{"compound": "antipolar orthorhombic (Pbca) Hf0.5Zr0.5O2 with La on 6.25% of the cation sites, Ti on 3.12% of the cation sites and compensating vacancies on 1.56% of the O sites", "system": "stress-free, one quasi-random Zr15Hf14La2TiO63 cell", "method": "r²SCAN+rVV10", "remark": "not checked against measurements", "energy referenced to the polar Pca21 structure [meV per formula unit]": -11.5}
{"compound": "Te-substituted brookite TiO₂ (1 Te replacing Ti per 8 formula units)", "system": "at equilibrium lattice parameters", "method": "HSE06 on r²SCAN+rVV10 geometries", "remark": "the same calculation in r2SCAN+rVV10 missed its lab check; these methods wrongly put other TiO2 phases below rutile; the brookite cell's phonons weren't tested", "energy difference ΔE relative to the rutile structure [meV per formula unit]": -51.9}